Simulation summary

Within r2SCAN+rVV10, a neutral Sn vacancy in Y6GaSn2 in P-62m (27-atom cell, from the pure elements) is found to have an E_form of 3.41 eV.
The (11-20) surface of ZnHfN2 in P3m1 (8.1 Å film) was studied in HSE12 (remark: doubtful: it includes the strain energy of another functional's geometry), where its surface energy γ equals 1.74 J/m2.
Zn2IrY3Mg3 in P-62m was studied in HSE06, where its calculated band gap equals 0.00 eV.
Within LDA, an As dopant on a Te site (As(Te)) (site 2 of 2) in SnPb4Se2Te3 in C2/m (1-in-9 replacement) (remark: doubtful: it includes the strain energy of another functional's geometry) is found to have a ΔE_sub of 1.12 eV.
Within SevenNet-l3i5 (machine-learned potential), PtCo5MoTa in Amm2 is found to have a B0 of 252 GPa.
A Fe dopant on a Ru site (Fe(Ru)) in Al6Ru in Cmcm (1-in-4 replacement) was studied in LDA, where its density of states N(E) averaged over approximately EF ± 0.4 eV equals 0.300 states/eV per atom.
Within HSE06, a neutral Ni monovacancy (V(Ni)) in Al4NiRh2 in R-3m (simulation box of 28 atoms) is found to have a density of states N(E) averaged over approximately EF ± 0.4 eV of 0.244 states/eV per atom.
A neutral La-on-Ag antisite defect (La(Ag)) (6-fold site) in Ag3LaSb2 in P-3m1 (36-atom simulation cell, with respect to the elemental phases) was studied in PBEsol, where its E_form equals -0.76 eV.
A Hf dopant on a Bi site (Hf(Bi)) in GeBi2Te4 in R-3m (1-in-8 replacement) was studied in TM (remark: doubtful: it includes the strain energy of another functional's geometry), where its ΔE_sub equals -0.72 eV.
The (010) facet of Al4GaP2Sb3 in Cm (8.3 Å thick film) was studied in HSE03, where its electron affinity χ equals 4.06 eV.
A neutral Nb monovacancy (V(Nb)) in NbSi in P213 (simulation box of 32 atoms) was studied in PBEsol, where its density of states N(E) averaged over approximately EF ± 0.4 eV equals 0.597 states/eV per atom.
Li5Cu in Amm2 was studied in LDA, where its density of states N(E) averaged over approximately EF ± 0.4 eV equals 0.412 states/eV per atom.
Within HSE12s, an O dopant on a F site (O(F)) (2-fold site) in Ag5CaF8 in I-4 (1-in-16 replacement) is found to have a density of states N(E) averaged over approximately EF ± 0.4 eV of 0.220 states/eV per atom.
Within PBEsol, a neutral N vacancy (next to 2 Mo and 3 Zr) in ZrMoN2 in P-6m2 (32-atom cell, from the pure elements) is found to have an E_form of 1.92 eV.
Within PET-OMAD-S (machine-learned potential), Y6P5As in C2/m is found to have a GH of 53.82 GPa, a modulus of elasticity (Hill average) of 132.4 GPa, a Poisson's ratio (Voigt–Reuss–Hill average) of 0.230, a vL (polycrystal) of 5.690 km/s, a transverse wave speed cT in a polycrystalline solid of 3.370 km/s and a θD from the mean sound velocity of 394.9 K.
Within HSE06, a neutral As monovacancy (V(As)) in a sheet of SiAsS (simulation box of 36 atoms) is found to have a calculated max. energy gap near EF of 0.706 eV, a calculated electronic gap between occupied and empty levels of 0.634 eV, a net spin magnetization integrated over the cell of 1 Bohr magnetons and a maximum site-projected spin moment of 0.081 Bohr magnetons.
Within r2SCAN, the (311) facet of antifluorite Li2O (13.8 Å thick film) is found to have an ionization energy of 4.33 eV.
Within HSE06, MnFe5Ni4 in P4mm (remark: doubtful: differences from other cells or methods may come from unequal k-meshes, smearings or other settings) is found to have a density of states N(E) averaged over approximately EF ± 0.2 eV of 0.407 states/eV per atom and a spin polarization near the Fermi level of -51.99 %.
K2P3 in Fddd was studied in HSE06, where its calculated max. energy gap near EF equals 1.656 eV and its calculated electronic gap between occupied and empty levels equals 1.656 eV.
Within PBEsol, a Ga dopant on a Zn site (Ga(Zn)) in SnZnCuAgTe4 in I-4 (1-in-5 replacement) is found to have a calculated electronic gap between occupied and empty levels of 0.000 eV.
Within r2SCAN, the (100) surface of AlHfNbO6 in P42nm (9.3 Å film) is found to have an ionization energy of 7.92 eV.
A neutral Zr monovacancy (V(Zr)) (7-fold site) in NiZr2S4 in Cm (simulation box of 35 atoms) was studied in r2SCAN, where its mean radial displacement of the defect's first coordination shell (positive outward) equals 0.045 angstrom and its largest displacement of a host atom equals 0.165 angstrom.
Within r2SCAN, a (110) film of Y2ZnIn (about 8 Å thick, with Cd for the outermost In) is found to have a work function of 3.75 eV.
Within r2SCAN+SOC, a Ge dopant on an In site (Ge(In)) in In2Mg2Ca2Ba in R-3m (1-in-8 replacement) is found to have a density of states N(E) averaged over approximately EF ± 0.4 eV of 0.460 states/eV per atom.
The (100) facet of IrTiHf2O8 in Cmm2 (10.0 Å thick film) was studied in r2SCAN, where its net magnetic moment μ equals 0.08 Bohr magnetons per atom.
A neutral Sn-on-S antisite defect (Sn(S)) (site 2 of 3) in SnLi2S3 in C2/c (24-atom simulation cell, with respect to the elemental phases) was studied in r2SCAN, where its E_form equals 2.57 eV.
Within SevenNet-l3i5 (machine-learned potential), a neutral Li interstitial in MgCuSb in Cmc21 (24-atom cell, from the pure elements) is found to have an E_form of -0.24 eV.
Within r2SCAN, an Au dopant on a Pd site (Au(Pd)) in Ga2PdRhLa in I-4m2 (1-in-5 replacement) is found to have an a of 4.243 angstrom, a lattice parameter c of 10.66 angstrom, a doped-site bond distance d_avg, averaged over the 4 nearest neighbours of 2.556 angstrom and a lattice volume change on a per-atom basis of 0.432 %.
Within MS-PBEl, AlAuCaSr in Amm2 is found to have a density of states N(E) averaged over approximately EF ± 0.2 eV of 0.803 states/eV per atom and an average electron speed at the Fermi level of 4.447 10⁵ m/s.
A neutral C monovacancy (V(C)) (next to 3 Hf and 3 Nb) in NbHf2C3 in P-3m1 (simulation box of 24 atoms) was studied in TASK, where its density of states N(E) averaged over approximately EF ± 0.4 eV equals 0.224 states/eV per atom.
Within PBEsol, a neutral Fe-on-Ti antisite in Ti2FeAl3 in P63/mmc (36-atom cell) is found to have a density of states N(E) averaged over approximately EF ± 0.4 eV of 0.917 states/eV per atom, a spin polarization near the Fermi level of -3.18 %, a net spin magnetization integrated over the cell of 0.850 Bohr magnetons and a maximum site-projected spin moment of 1.912 Bohr magnetons.
The (110) surface of RhPtGe in F-43m (8.1 Å film) was studied in MS-PBEl, where its density of states N(E) averaged over approximately EF ± 0.2 eV equals 0.516 states/eV per atom.